Calculated properties

A silicon–carbon divacancy (VSi–VC) in 3C-SiC (space group F-43m) (3C polytype, charge +1, spin 3/2, about C3v symmetry, nucleus: C with 4 Si at 1.88 to 1.89 Å, 2.92 Å from the atom with the most spin, mean of 3 alike) was studied in r2SCAN on HSE06 geometries (remark: a state with opposed spins is lower; not HSE06's ground state), where its N↑ − N↓ in the atom's Voronoi cell equals 0.043 electrons.
Within optB86b-vdW on r2SCAN geometries, Cu on Ta's site in TaC (space group Fm-3m) (rich limits set by the pure elements or spontaneous vacancies, ignoring other compounds) (remark: not checked against measurements) is found to have a solution energy of Cu under Ta-rich conditions, relative to bulk Cu of 3.32 eV and a solution energy of Cu under C-rich conditions, relative to bulk Cu of 2.73 eV.
A C atom (bonded to 3 H and O) of intact adsorbed MeOH on clean Si₀.₅Ge₀.₅(100)-p(2×2) with buckled dimers (coverage 0.82 per nm²) was studied in r2SCAN on r2SCAN+rVV10 geometries (remark: one random arrangement of the alloy), where its net Bader charge of the carbon atom in the ground state equals 0.33 e.
The band of the twist of NH2 bonded to two Hf (mixed with the wag of NH2 bonded to two Hf; 4 modes per cell) on aminated monoclinic HfO2(001), with 3.8 bridging NH2 and 3.8 bridging OH per nm² (1.1 nm² cell) was studied in r2SCAN+rVV10 (remark: such values missed their lab check in r2SCAN+rVV10), where its lowest harmonic frequency in the band equals 683 cm-1 and its maximum harmonic wavenumber among the band's modes equals 692 cm-1.
SrPt₂ (space group Fd-3m) (r2SCAN structure) was studied in r2SCAN + Boltzmann transport with a constant mean free path (remark: not checked against measurements), where its orbital MR (B ⊥ I, Bλ = 100 T nm, three-axis average) equals 1.5 %, its orbital MR (B ⊥ I, Bλ = 1000 T nm, three-axis average) equals 51 %, its ordinary (orbital) longitudinal magnetoresistance averaged over three axes at a field–mean-free-path product of 100 T nm equals 0.82 % and its ordinary (orbital) longitudinal magnetoresistance averaged over three axes at a field–mean-free-path product of 1000 T nm equals 19 %.
half-Heusler MgPtSb (r2SCAN structure) was studied in HSE06, where its ρλ at constant λ equals 11.5 ×10⁻¹⁶ Ω m².
Sb incorporated on the As sublattice (SbAs) in ZB InAs (neutral) was studied in PBEsol (remark: the host's gap nearly or wholly closes in this functional), where its onsite force constant Φ_ii of the antimony atom along any direction equals 8.9 eV/Å².
Within PBEsol (partly with r2SCAN force constants) + T-matrix and Boltzmann transport, a vacant Si lattice site in diamond cubic Si (charge +2, no free-carrier scattering, 1e20 defects/cm³) (remark: the same calculation in r2SCAN missed its lab check on dopants that give free carriers; the change in the bonds probably reaches beyond the atoms calculated; from a small supercell, whose images affect the defect strongly; a lower structure may have been missed; this charge state may not be the stable one; rough, as an atom is too loosely held to be harmonic; sensitive to a small gap between the defect's levels) is found to have a reduction in lattice thermal conductivity at room temperature of 71 % and an excess thermal resistivity at room temperature of 19 m K/kW.
Within HSE06, free-standing monolayer antimonene (buckled honeycomb) is found to have a calculated energy gap of 1.80 eV.
Within r2SCAN, Zr incorporated on the Ga sublattice (ZrGa) in alpha-Ga₂O₃ (space group R-3c) is found to have a Zr–O nearest-neighbour bond length for charge +1 of 2.01 angstrom and a displacement of Zr from the lattice site in charge state +1 of 0.06 angstrom.
Within r2SCAN, an O atom (bonded to 2 In and 2 Ga; 3.64 Å from the defect) at an O vacancy (charge +2; the missing O was bonded to 3 In and 1 Zn; nearest metals In at 2.4 Å, In at 2.4 Å, In at 2.5 Å, Zn at 2.5 Å and Zn at 3.2 Å) in amorphous phase of In-Ga-Zn-O with 4:1:1 cation stoichiometry (remark: not checked against measurements; a learned potential made the glass; without the cell's charged background, about 0.2 eV higher per unit of positive charge; with the core hole its sign may differ) is found to have an initial-state O 1s core-level binding energy shift relative to the O average in the defect-free film of 0.75 eV and a change in the atom's initial-state O 1s binding energy on introducing the defect of 0.23 eV.
Within transition-state theory on optB88-vdW//r2SCAN+rVV10, the reaction O-H* + MoCl5 → O-MoCl4* + HCl at a full inhibitor layer of tris(dimethylamino)(methyl)silane (bound by SiMe(NMe2)3 + H* → SiC5H15N2* + C2H7N; 1.4 per nm²) on a-SiO₂ slab with 4.1 surface OH per nm² (1.45 nm² cell, gas at 10 Pa) (remark: not checked against measurements; from a constrained structure, not a true saddle; one patch of a glass that a learned potential made; the adsorbed precursor is ionized, so this holds only at about one per cell; the slab has a lower form; with estimated vibrations) is found to have a log10(net TOF / s⁻¹) at 250 °C, without competing reactions of 2.2, a log10(net TOF / s⁻¹) at 400 °C, without competing reactions of 1.6 and a log10(net TOF / s⁻¹) at 550 °C, without competing reactions of 1.2.
the aqueous cleavage of the Si-O bond of Si(CH=CH2)(OH)2-OSiH3 (a cluster model of a low-k film or a silane's monolayer) by HF2⁻ (3 further explicit waters, etchant at 1 mol/L, associative path) was studied in r2SCAN-D4/SMD//B3LYP-D4 (remark: this method missed its lab check; the change with temperature is unreliable), where its per-bond log10 TST rate (rate in s⁻¹) for 1 M etchant at T = 80 °C equals 5.0.
a single H trapped at an O vacancy in amorphous In–W–O with an In:W cation ratio of 14:1 (charge +1, with H bonded to In at 1.82 Å, In at 1.84 Å, In at 2.41 Å, and 2.41 Å from the nearest O) was studied in r2SCAN (remark: a learned potential made the glass; this method's wavenumbers just missed their lab check), where its highest harmonic wavenumber of H equals 1789 cm-1 and its net atomic charge of H from Bader analysis equals -0.44 e.
Within ωB97M-V//r2SCAN+rVV10, Mo(CO)6 adsorbed on a full inhibitor layer of butylphosphonic acid (bound by BuPO3H2 + OH* → PC4H10O3* + H2O; 5.4 per nm²) on a-Al₂O₃ slab with 7.2 surface OH per nm² (1.11 nm² cell) (remark: not checked against measurements; one patch of a glass that a learned potential made; the reference layer relaxed to a lower form; the slab has a lower form) is found to have an adsorption energy for molecular (undissociated) adsorption, negative if favorable of -0.52 eV.
The reaction O-H* + MoCl5 → O-MoCl4* + HCl at a full inhibitor layer of butanethiol (bound by BuSH + OH* → C4H9S* + H2O; 4.1 per nm²), less one molecule per cell, on amorphous WO₃ with an OH density of 4.1 nm⁻², as a model of native W oxide (1.46 nm² cell) was studied in optB88-vdW//r2SCAN+rVV10 (remark: not checked against measurements; from a constrained structure, not a true saddle; one patch of a glass that a learned potential made; the constraint may raise the top; the true top may be higher), where its transition-state energy relative to the separated reactants equals 0.35 eV, its E_a from the adsorbed state equals 1.90 eV and its TS energy on the inhibited surface relative to that on the uninhibited surface, each at its best site equals 0.73 eV.
Within r2SCAN+rVV10//rev-vdW-DF2, the dissociation of adsorbed N₂H₄ into adsorbed NH₂NH and H on O-precovered Mo(110) (10.7 O atoms per nm²) (1.12 nm² cell) (remark: the same calculation in rev-vdW-DF2 missed its lab check on clean surfaces' barriers; the layer has a lower arrangement that the search missed; the barrier may be too high, as the path starts above the reactants' lowest state) is found to have an activation energy from the adsorbed reactant of 1.06 eV and a transition-state energy relative to that on the clean surface, both referenced to the gas phase of 0.23 eV.
an unsupported 6-cation-layer ZrO₂ (110) slab cleaved from the tetragonal P42/nmc phase (indexed on a 3.6 × 3.6 × 5.2 Å cell, with 1 HF taken up on each face per 26 Å² cell) was studied in HSE06 on r2SCAN+rVV10 geometries (remark: not checked against measurements; it may have no barrier to the lower form; sensitive to the arrangement of H; only metastable; the k-mesh can miss a band edge), where its electron affinity E_vac − E_C (bulk E_C, avg. of both faces) equals 3.12 eV.
Within rev-vdW-DF2, the reaction Rh(acac)(CO)2* → Rh(CO)2* + acac* on Rh(111) precovered with 23.5 B per nm² (1.57 nm² cell, acac: acetylacetonate) (remark: this method missed its lab check on clean surfaces' barriers; the layer has a lower arrangement that the search missed; the saddle has no imaginary mode on a rigid slab; the surface itself rearranges; the search may have missed a lower arrangement of the layer) is found to have an apparent activation barrier, referenced to the gas-phase reactant of -1.67 eV.
bulk ZnO (P63mc) in which magnesium occupies 2.78% of the zinc positions (impurity density 1.2×10²¹ cm⁻³) (periodic array of neutral dopants, at the undoped r2SCAN lattice) was studied in r2SCAN (remark: not checked against measurements), where its mean linear strain ε_lin if the fixed-cell constraint were released equals -0.012 %, its fractional change in the c lattice constant if the supercell were relaxed equals -0.068 %, its basal-plane strain upon cell relaxation equals 0.016 %, its linear lattice strain per unit dopant concentration equals -0.10 Å^3 and its calculated bandgap shift caused solely by the dopants' lattice strain equals 0.002 eV.
Within PBEsol, polar orthorhombic (Pca21) ZrO₂ with Sr on 3.12% of the cation sites and compensating vacancies on 1.56% of the O sites (clamped to the polar phase's (001) plane at -2% biaxial strain, in its own lowest orientation, one quasi-random Zr31SrO63 cell) (remark: not checked against measurements) is found to have an energy relative to the polar orthorhombic Pca2_1 film of -22.8 meV per formula unit.
interstitial H in a stack of a-SiO₂ between Mo(110) electrodes, O-enriched by 1.8 per nm² (3.8 Å inside the electrode from interface 1, 8.9×10¹³ per cm²) was studied in PBEsol (remark: one site in one model; includes a wider rearrangement of the stack; not checked against measurements), where its formation energy with the electron reservoir at the electrode Fermi level and H₂ molecules as the atomic reservoir equals 0.27 eV.
Within PBEsol ΔSCF on r2SCAN+rVV10 geometries, a Cl atom (bonded to Ta of the surface) of reacted SiH2Cl2 (split into ClH2Si (on Ta) and Cl (on Ta)) on distorted, bare (100) slab of cubic TaN (coverage 0.65 per nm²) (remark: not checked against measurements; the thin slab distorts; the surface is metastable, as it has a lower form; the slab is probably too thin, so it may be 0.4 eV off; other products may be lower) is found to have a Cl 2p3/2 binding energy shift relative to Cl bonded to Si in gas-phase SiH₂Cl₂ (work function of the adsorbate-free surface added) of -4.55 eV.
Within LC-ωPBE-D3(BJ)/SMD//B3LYP-D4, H₃PO₄ attack on a WO₂(OH)-OWO₂OH cluster representing WO₃ with W–O bond rupture in aqueous medium (3 further explicit waters, etchant at 1 mol/L, an alternative to the lowest path found, a path on which the metal first binds the new group) (remark: this method missed its lab check; the metal has fewer neighbors than in many solids, so may react far more easily than its film; the metal may hold too few waters; ωB97M-V's barriers on metals are below measured ones; forms with a further bridge, which can be much lower, were left out) is found to have a ΔG‡ at 25 °C (maximum rise in G from the reactants or any prior minimum) of 39.0 kJ/mol.